Simulation summary

compound & symmetry & case & theory & remark & result & experimental value \\
\hline
NaGdO2 & I41/amd & (001) slab, 10.6 Å thin film & PBE & - & surface energy 0.63 J/m² & - \\
Be3ZnS2Se2 & R3m & (11-20) slab, 9.0 Å thin film & WC & doubtful: it includes the strain energy of another functional's geometry & surface energy 0.53 J/m² & - \\
trigonal tellurium & P3121 & (0001) slab, 6.0 Å thin film & HSEsol & - & electron affinity 5.24 eV & Te (P3121): electron affinity = 4.6 eV \\
Zn6TeSO4 & Cm & - & PBE & - & energy of formation -1.07 eV per atom & - \\
α-Bi2SeO5 & Aem2 & neutral oxygen vacancy defect (Vac_O) (site 4 of 6), 32-site supercell & PBE+D3(BJ) & - & mean outward shift of the defect site's first shell of neighbours -0.168 Å; largest shift of a host atom 0.458 Å & - \\
La3Sn7 & Cmmm & In substituting for Sn (site 2 of 4), 14.3% In & PBEsol & - & density of states within about 0.4 eV of the Fermi level 0.571 states/eV per atom & - \\
Na3Cl2Br & I4/mmm & neutral sodium vacancy defect (Vac_Na) (next to 4 Br and 2 Cl), 30-site supercell & PBEsol+D3 & - & net spin moment of the cell 1 μB; largest spin moment on one atom 0.194 μB & - \\
Sr2CuO4 & I4/mmm & - & r²SCAN & - & energy of formation -2.05 eV per atom & - \\
ordered In0.75Ga0.25Se0.75S0.25 & Cm & sheet, layer number N = 1 & rev-vdW-DF2 & - & ionization potential 6.20 eV & - \\
palladium monosilicide & P213 & (001) slab, 7.3 Å thin film & PBE & - & work function 4.59 eV & - \\
ordered Hf0.5Ti0.5Si2 & Amm2 & zirconium dopant on a hafnium site (Zr_Hf), 1 in every 9 substituted & PBE & - & lattice constant a 3.620 Å; lattice constant b 3.617 Å; lattice constant c 14.12 Å; mean distance from the doped site to its 10 nearest neighbours 2.794 Å; change in volume per atom 0.153 % & - \\
β-Li3PO4 & Pmn21 & neutral O vacancy (site 1 of 3), 32-atom cell, from the pure elements & PBE & - & defect formation energy 5.11 eV & - \\
TaMoC2 & P-6m2 & niobium dopant on a tantalum site (Nb_Ta), 11.1% Nb-doped & LDA & - & density of states within about 0.4 eV of the Fermi level 0.527 states/eV per atom & - \\
ordered InP0.5As0.5 & P3m1 & neutral phosphorus-on-indium antisite (P_In) (next to 1 As and 3 P), 36-site supercell & PBEsol & doubtful & net spin moment of the cell 0.247 μB; largest spin moment on one atom 0.026 μB & - \\
ordered WSe1.75Te0.25 & P3m1 & - & HSE06@PBE & - & calculated widest gap near the Fermi level 1.274 eV; calculated gap between filled and empty levels 1.274 eV & - \\
In3Ga3S2Se4 & Cm & - & PET-OMat-S (machine-learned potential) & doubtful: it includes the strain energy of another functional's geometry & energy of formation -0.53 eV per atom & - \\
CoPtAl2 & Pmc21 & (010) surface, 15.5 Å film & PBE & - & work function 4.87 eV & - \\
GaAlN2 & P3m1 & (11-20) surface, 7.9 Å film & HSE06@PBE & - & electron affinity 3.29 eV & - \\
In6Al & - & (100) film, about 12 Å thick, with Cd for the outermost In & PBE & doubtful & density of states within about 0.2 eV of the Fermi level 0.423 states/eV per atom & - \\
Bi2SSeTe & R3m & sheet, 2 layers & r²SCAN+D3(BJ)+SOC & doubtful & ionization potential 5.59 eV & - \\
Al6P2NAs3 & P31m & - & GFN1-xTB (tight binding) & - & transverse speed of sound in a polycrystal 3.111 km/s; elastic Debye temperature 383.9 K & - \\
LaSi2TaO8 & I-4m2 & - & HSE06 & - & calculated widest gap near the Fermi level 4.625 eV; calculated gap between filled and empty levels 4.625 eV & - \\
chromium disilicide & I4/mmm & (110) slab, 6.5 Å thin film & PBEsol & doubtful & density of states within about 0.2 eV of the Fermi level 0.917 states/eV per atom & - \\
ordered Cd0.2Zn0.8Se & I-4m2 & (100) slab, 8.1 Å thin film & PBEsol & - & mean distance to the nearest neighbour 2.418 Å; distance between the film's outermost nuclei 6.617 Å; shortest distance between two atoms 2.387 Å & - \\
MoSeTe & - & sheet & PBE & doubtful & density of states within about 0.4 eV of the Fermi level 0.280 states/eV per atom & - \\
CuO & - & Bi substituting for Cu in a sheet, 5.56% Bi & PBEsol & doubtful & work function 4.99 eV & - \\
SnSi2Ge3 & P3m1 & indium dopant on a silicon site (In_Si) (site 2 of 2), 1 in every 8 substituted & PBEsol & - & density of states within about 0.4 eV of the Fermi level 0.140 states/eV per atom & - \\
ordered CdI1.5Cl0.5 & - & sheet & r²SCAN+D3(BJ) & - & ionization potential 6.67 eV & - \\
InGa3As2P2 & Pm & neutral In-on-Ga antisite (site 2 of 6), 32-atom cell, from the pure elements & PBE & doubtful: it includes the strain energy of another functional's geometry & defect formation energy 0.56 eV & - \\
LaY & R3m & (11-20) slab, 3.7 Å thin film & rev-vdW-DF2 & - & density of states within about 0.2 eV of the Fermi level 2.590 states/eV per atom & - \\
1T-platinum ditelluride & - & arsenic dopant on a tellurium site (As_Te), 1 in every 18 substituted & PBE+D3(BJ) & - & substitution energy 0.24 eV & - \\
GaIn6P7 & R3m & Ge substituting for In (site 2 of 6), 5.56% Ge & AM05 & - & calculated widest gap near the Fermi level 0.303 eV; calculated gap between filled and empty levels 0.000 eV & - \\